amorphous gallium zinc oxide with an atomic Ga:Zn ratio of 5:1, O atom (bonded to 3 Ga and 1 Zn at 1.86 to 2.43 Å), quenched, defect-free, sample ID 5 / r2SCAN meta-GGA (remark: such values missed their lab check; a learned potential made the glass) / oxygen-17 quadrupolar coupling C_Q: 2.11 MHz / quadrupole asymmetry parameter η: 0.86
amorphous indium gallium oxide with an atomic In:Ga ratio of 1:1, O atom (bonded to 2 In and 2 Ga; 3.83 Å from the defect) at an O vacancy (charge 0; the missing O was bonded to 2 In and 2 Ga; nearest metals In at 2.0 Å, Ga at 2.0 Å, Ga at 2.4 Å, In at 2.9 Å and In at 3.4 Å) / r2SCAN meta-GGA (remark: such values missed their lab check; a learned potential made the glass) / oxygen-17 quadrupolar coupling C_Q: -3.31 MHz / quadrupole asymmetry parameter η: 0.35
amorphous indium gallium zinc oxide with an atomic ratio of In:Ga:Zn = 2:1:2, O atom (bonded to 3 In and 1 Zn at 2.01 to 2.28 Å), quenched, defect-free, sample ID 6 / r2SCAN meta-GGA (remark: such values missed their lab check; a learned potential made the glass) / oxygen-17 quadrupolar coupling C_Q: 2.53 MHz / quadrupole asymmetry parameter η: 0.59
amorphous indium gallium zinc oxide with an atomic ratio of In:Ga:Zn = 2:1:3, O atom (bonded to 1 In and 2 Zn; 2.72 Å from the defect) at an O vacancy (charge +2; the missing O was bonded to 2 Ga and 2 Zn; nearest metals Ga at 1.9 Å, Zn at 2.4 Å, Ga at 2.4 Å, Zn at 2.5 Å and Zn at 3.6 Å) / LAK on r2SCAN geometries (remark: such values missed their lab check; a learned potential made the glass; includes a lasting rearrangement of the glass) / oxygen-17 quadrupolar coupling C_Q: 4.22 MHz
amorphous indium zinc oxide with an atomic In:Zn ratio of 5:1, O atom (bonded to 4 In at 2.05 to 2.28 Å), quenched, defect-free, sample ID 6 / HSE06 on r2SCAN geometries (remark: such values missed their lab check; a learned potential made the glass) / oxygen-17 quadrupolar coupling C_Q: 2.14 MHz
amorphous indium zinc oxide with an atomic In:Zn ratio of 1:2, O atom (bonded to 1 In and 3 Zn; 2.99 Å from the defect) at an O vacancy (charge 0; the missing O was bonded to 2 In and 1 Zn; nearest metals In at 1.6 Å, Zn at 1.6 Å, In at 2.1 Å, Zn at 2.9 Å and Zn at 3.2 Å) / r2SCAN meta-GGA (remark: such values missed their lab check; a learned potential made the glass; the sign means little, as η is near 1) / oxygen-17 quadrupolar coupling C_Q: -1.25 MHz / quadrupole asymmetry parameter η: 0.90
amorphous In-Ga-Zn oxide (In:Ga:Zn = 1:4:1), O atom (bonded to 3 In and 1 Ga; 2.66 Å from the defect) at interstitial H (charge -1; as H on metal; nearest metals Ga at 1.6 Å, Ga at 1.6 Å, Ga at 2.5 Å, Ga at 3.1 Å and Ga at 3.3 Å) / HSE06 on r2SCAN geometries (remark: such values missed their lab check; a learned potential made the glass; usually not the lowest form at this charge; includes a lasting rearrangement of the glass) / oxygen-17 quadrupolar coupling C_Q: 2.16 MHz
amorphous indium gallium oxide with an atomic In:Ga ratio of 2:1, O atom (bonded to 2 In and 2 Ga; 3.28 Å from the defect) at interstitial H (charge +1; as a hydroxyl; nearest metals In at 2.6 Å, In at 2.6 Å, In at 2.8 Å, Ga at 2.8 Å and Ga at 3.0 Å) / HSE06 on r2SCAN geometries (remark: such values missed their lab check; a learned potential made the glass) / oxygen-17 quadrupolar coupling C_Q: 1.75 MHz